Task: estimate the ωB97M-V/C-PCM//B3LYP-D4 result for the aqueous cleavage of the Ge-O bond of Ge(GeH3)3-OH (a cluster model of germanium) by HF2⁻ (3 further explicit waters, etchant at 1 mol/L, associative path) (remark: this method missed its lab check; the change with temperature is unreliable).
Answer: log10 k (Eyring, per bond, k in s⁻¹, 80 °C, 1 M etchant) 2.4

Task: estimate the PBE0-D3(BJ) result for gaseous ScF3.
Answer: Sc-L bond length (L bound through F) 1.838 Å, intrinsic atomic orbital partial charge on the central scandium 1.68 e and Bader charge of the central Sc atom 2.20 e

Task: estimate the HSE06 ΔSCF on r2SCAN geometries result for an In atom (neighbours O at 2.05, 2.06, 2.10, 2.26 and 2.27 Å; nearest metal Ga at 3.20 Å) in amorphous multicomponent oxide with In, Ga and Zn cations in a mole ratio of 2:1:1 (undefected host, quenched structure no. 1) (remark: not checked against measurements; a learned potential made the glass).
Answer: In 3d core-level shift (CLS) from the mean In binding energy in the pristine film 0.15 eV

Task: estimate the r2SCAN+rVV10 result for SiCl<sub>4</sub> on SH/H-terminated Ge(100)-(2×1), one of each per dimer, with the SH groups all on one side of the dimer row (associative (non-dissociative) adsorption at 0.78 nm⁻²) (remark: not checked against measurements).
Answer: energy of adsorption, negative when adsorption is favorable -0.31 eV